Computed values

formula & symmetry & functional & remark & result & experimental value \\
\hline
trigonal SrBi$_2$O$_6$ & P-31m, trigonal & HSE06 & - & calculated minimum vertical gap between the valence and conduction bands 3.05 eV; calculated band gap including spin-orbit coupling 2.96 eV; crystal density 6.97 g/cm^3; signed distance to the hull of all other phases (positive above) 24 meV/atom & optical gap 2.0 eV (diffuse reflectance) \\
tetragonal ordered AlSb$_{0.5}$As$_{0.5}$ & P-4m2, tetragonal & HSE06 & - & calculated minimum vertical gap between the valence and conduction bands 1.33 eV; calculated band gap including spin-orbit coupling 1.14 eV & - \\
rhombohedral Tl$_2$Ti$_3$Sn(PO$_4$)$_6$ & R3, rhombohedral & HSE06 & - & calculated minimum vertical gap between the valence and conduction bands 4.18 eV; calculated band gap including spin-orbit coupling 4.17 eV; crystal density 4.29 g/cm^3; signed distance to the hull of all other phases (positive above) 0 meV/atom & - \\
rhombohedral NdZnPO & R-3m, rhombohedral & HSE06 & 4f levels left out & calculated minimum vertical gap between the valence and conduction bands 2.06 eV; calculated band gap including spin-orbit coupling 1.97 eV & - \\